Simulation summary

We ran r²SCAN+rVV10 with HSE06 band edges on NaI(100)/Ca2SnO4(101) and found that its valence band offset of the film with respect to the substrate is 0.922 eV and its conduction band offset of the film with respect to the substrate is 0.916 eV.